The (100) surface plane of tetragonal Fe₂PtNi (space group I4/mmm) (t_film = 5.5 Å) was studied in r2SCAN+rVV10, where its work function equals 4.82 eV.
A thin film exposing the (001) face of Au₅Zn₂Ga₂ (about 10 Å thick, orientation given in the ordered crystal's axes, with silver in place of the outermost gold) was studied in DFT (LDA), where its work function equals 4.34 eV.
The (110) surface plane of tetragonal AuAg₄ (space group I4/m) (t_film = 13.6 Å) was studied in DFT-HSE06 (remark: doubtful), where its work function equals 4.04 eV.
Within DFT-PBEsol, the (100) surface plane of tetragonal LaFeCoB₂ (space group I-4m2) (t_film = 5.4 Å) (remark: doubtful: this method may have relaxed the cell to another structure than the given one) is found to have a work function of 3.79 eV.
A (100) film of V3C (about 8 Å thick, with W for the outermost V) was studied in DFT-PBEsol, where its work function equals 4.86 eV.
The (101) surface plane of tetragonal CaCu₈As₄ (space group I4/m) (t_film = 10.7 Å) was studied in DFT-PBEsol, where its work function equals 4.80 eV.
The (100) surface plane of tetragonal VCo₄Ga₃ (space group I4/mmm) (t_film = 4.0 Å) was studied in DFT-r2SCAN (remark: doubtful), where its work function equals 4.61 eV.
Within DFT-PBEsol, the (110) surface plane of tetragonal Pd₃Te (space group I-4) (t_film = 14.4 Å) is found to have a work function of 4.61 eV.
Within DFT-HSE06, the (001) surface plane of monoclinic Ag₄Cu₃ (space group C2/m) (t_film = 15.1 Å) is found to have a work function of 4.04 eV.
Within r2SCAN+rVV10, the (001) surface of Y5NiSe4 (space group I4/m) (11.4 Å film) is found to have a work function of 3.16 eV.
A (100) film of BaPtAuBi2 (about 10 Å thick (on the ordered crystal's own axes)) was studied in DFT-HSE06, where its work function equals 3.69 eV.
A thin film exposing the (110) face of YPd₂Sn (about 7 Å thick, with rhodium in place of the outermost palladium) was studied in TASK, where its work function equals 3.29 eV.
Within DFT (LDA), the (101) surface plane of tetragonal Ni₅Cu (space group P4/mmm) (t_film = 9.6 Å) is found to have a work function of 5.00 eV.
The (11-20) surface plane of rhombohedral Zr₃NbC₂N₂ (space group R-3m) (t_film = 6.4 Å) was studied in HSE12, where its work function equals 3.15 eV.
The (001) surface plane of monoclinic Au₃Sn₂Ge₂ (space group C2/m) (t_film = 6.2 Å) was studied in DFT-HSE06, where its work function equals 4.17 eV.
The (10-10) surface plane of trigonal La₆Co₂Ni (space group P-31m) (t_film = 11.9 Å) was studied in AM05, where its work function equals 2.00 eV.
Within DFT-r2SCAN, the (110) surface plane of tetragonal MnAgZn (space group P4/nmm) (t_film = 7.9 Å) is found to have a work function of 4.68 eV.
A thin film exposing the (110) face of TiRu₂Ni₃Al₄ (roughly 8 angstroms thick) was studied in DFT-PBEsol, where its work function equals 4.69 eV.
A thin film exposing the (110) face of Ca₃Ga₄Si₂ (about 8 Å thick, orientation given in the ordered crystal's axes, with strontium in place of the outermost calcium) was studied in vdW-DF-C09, where its work function equals 3.33 eV.
A thin film exposing the (10-10) face of MoPd₅ (~8 Å thick ({11-20} of the parent hexagonal lattice), outermost Pd replaced by Ni) was studied in DFT-r2SCAN (remark: doubtful), where its work function equals 4.63 eV.
The (010) surface plane of monoclinic Sr₂CoReO₆ (space group P2₁/c) (t_film = 8.3 Å) was studied in DFT-PBEsol (remark: not the ground state; doubtful), where its work function equals 4.25 eV.
The (11-20) surface of LaIrNi2 (space group R3m) (4.2 Å film) was studied in HISS+SOC, where its work function equals 4.03 eV.
The (010) surface of PdNiSn4 (space group P21/c) (13.9 Å film) was studied in DFT-PBEsol, where its work function equals 4.18 eV.
Within HSE03, the (001) surface plane of tetragonal SrAgBi (space group P4/nmm) (t_film = 22.5 Å) is found to have a work function of 2.53 eV.
The (100) surface of B19 TiAu (space group Pmma) (9.2 Å film) was studied in DFT-PBEsol, where its work function equals 4.54 eV.
Within DFT-PBEsol, the (001) surface plane of orthorhombic MgSc₆Ir₅ (space group Immm) (t_film = 6.9 Å) is found to have a work function of 3.88 eV.
Within N12, the (100) surface of Ba6Mg5Ag (space group Cmmm) (9.0 Å film) is found to have a work function of 2.31 eV.
Within DFT-r2SCAN, the (11-20) surface plane of rhombohedral WB₂ (space group R-3m) (t_film = 6.0 Å) is found to have a work function of 4.84 eV.
The (110) surface plane of tetragonal Sc₅PtAu₄ (space group P4/mmm) (t_film = 4.7 Å) was studied in DFT-r2SCAN, where its work function equals 3.70 eV.
Within DFT-r2SCAN, a (100) film of Ca3Mg2Zn2 (about 11 Å thick (on the ordered crystal's own axes), with Al for the outermost Mg) is found to have a work function of 3.42 eV.
Within r2SCAN+rVV10+SOC, the (110) surface plane of tetragonal Sc₅Pt₄Sn (space group P4/mmm) (t_film = 9.2 Å) is found to have a work function of 3.80 eV.
Within r2SCAN+rVV10, the (110) surface of NbCr (space group Pm-3m) (10.8 Å film) is found to have a work function of 4.67 eV.